{"formula": "a free-standing (100) film of 6 cation layers cut from polar orthorhombic (Pca21) Hf0.5Zr0.5O2", "case": "polar axis c, Hf and Zr in alternate planes, with 2 × (O replaced by NH) on each face per 26 Å² cell", "xc": "r²SCAN+rVV10", "remark": "not checked against measurements", "polar displacement at the film center normalized to the bulk value (along the bulk polar direction) [%]": 93, "magnitude of the lateral cation–anion polar displacement at the film's mid-thickness [angstrom]": 0.268, "surface-normal component of the polar displacement at mid-thickness (cations vs. anions, toward the positive face) [angstrom]": 0.006}
{"formula": "a free-standing (111) film of 5 cation layers cut from polar orthorhombic (Pca21) HfO2", "case": "polar axis c, with 1 × (3 O replaced by 2 N) on each face per 45 Å² cell", "xc": "r²SCAN+rVV10", "remark": "not checked against measurements", "polar displacement at the film center normalized to the bulk value (along the bulk polar direction) [%]": 70, "magnitude of the lateral cation–anion polar displacement at the film's mid-thickness [angstrom]": 0.209, "surface-normal component of the polar displacement at mid-thickness (cations vs. anions, toward the positive face) [angstrom]": 0.056}
{"formula": "free-standing (010) slab of polar orthorhombic (Pca21) ZrO₂ with 4 cation layers", "case": "polar axis c, with 2 H2O taken up on each face per 27 Å² cell", "xc": "r²SCAN+rVV10", "remark": "not checked against measurements; it may have no barrier to the lower form; only metastable", "polar displacement at the film center normalized to the bulk value (along the bulk polar direction) [%]": 107, "magnitude of the lateral cation–anion polar displacement at the film's mid-thickness [angstrom]": 0.309, "mid-film cation–anion polar displacement (out-of-plane magnitude) [angstrom]": 0.000}